Computed values

hydroxylated wz-ZnO(0001) (5.6 μ-OH nm⁻²), surface O atom (bonded to H and Zn; accepting 2 H bonds from O; 0.6 Å above the adsorbate-free surface's top heavy atom) beside intact adsorbed EtOH, coverage 0.92 per nm²
functional: r2SCAN ΔSCF on r2SCAN+rVV10 geometries
remark: the slab has an unscreened polarization field; at best metastable, as a reacted form is lower; a bond of the surface opens
relaxation contribution to the O 1s chemical shift with respect to the substrate peak: 1.43 eV

alpha-quartz silicon(IV) oxide (P3_221, No. 154), complex formed by Zr incorporated on the Si sublattice and a missing O atom, charge +2, atom: O with 3 Si at 1.77 to 1.84 Å, 1.8 Å from the defect
functional: r2SCAN ΔSCF
remark: such values missed their lab check
screening contribution to the O 1s binding-energy shift with respect to the pristine crystal: -0.42 eV